First-principles data

La6SiAs2Te3 [No. 12] / r²SCAN+rVV10 / formation energy per atom: -1.74 eV/atom
CuAgIn [No. 46] / r²SCAN / formation energy per atom: 0.01 eV/atom
K3Na3SrI8 [R-3m] / r²SCAN+rVV10 / formation energy per atom: -1.65 eV/atom
NiPd5P [No. 123] / r²SCAN / formation energy per atom: -0.28 eV/atom
Zr5Al [P4/mmm] / r²SCAN / formation energy per atom: -0.11 eV/atom
MgSn3 [No. 194] / r²SCAN / formation energy per atom: 0.10 eV/atom
In6IBr5 [C2/m] / r²SCAN+rVV10 / formation energy per atom: -0.64 eV/atom
K2Cd(SeCN)4·2H2O [No. 15] / r²SCAN+rVV10 / formation energy per atom: -0.41 eV/atom
Pd6Ag5Zn [No. 65] / r²SCAN / formation energy per atom: -0.14 eV/atom
Li8ScO6 [No. 148] / r²SCAN / formation energy per atom: -2.19 eV/atom
Ba2PbAmO6 [No. 2] / r²SCAN / formation energy per atom: -2.51 eV/atom
La2Tc2O9 [No. 2] / r²SCAN / formation energy per atom: -2.47 eV/atom
GeV2Br6 [No. 12] / r²SCAN+U+rVV10 / formation energy per atom: -0.98 eV/atom
IrCu3 [No. 129] / r²SCAN / formation energy per atom: 0.04 eV/atom
C18H15Cl2N3O2 [P-1] / r²SCAN+rVV10 / formation energy per atom: -0.07 eV/atom
HfNiPtCu [No. 119] / r²SCAN / formation energy per atom: -0.65 eV/atom